Calculated properties

Task: estimate the PBEsol result for W3VGe2Si6 in C2/m.
Answer: lattice parameter along the a axis 7.903 Å, b lattice parameter 4.542 Å, unit-cell edge length c 9.068 Å, mass density 9.347 g/cm³, mean nearest-neighbour (NN) spacing 2.586 Å and angle β between the conventional lattice vectors a and c 90.09 degrees

Q: What does LDA give for substitutional Ir on the Pt site in PtNi in R-3m (substitution level 1/16)?
A: The lattice parameter along the a axis is 2.663 Å, the unit-cell edge length c is 12.42 Å, the mean distance between the dopant and its 12 nearest neighbours is 2.600 Å and the lattice volume change on a per-atom basis is -0.247 %.

Task: estimate the PBE result for YTiZr2 in P3m1.
Answer: lattice parameter along the a axis 3.257 Å and unit-cell edge length c 30.98 Å

Q: What does PBE give for Sn substituting for Ga in Cu2InGaSe4 in I-4 (1 in 4)?
A: The lattice parameter along the a axis is 5.811 Å, the unit-cell edge length c is 11.67 Å, the mean distance between the dopant and its 4 nearest neighbours is 2.731 Å and the lattice volume change on a per-atom basis is 2.129 %.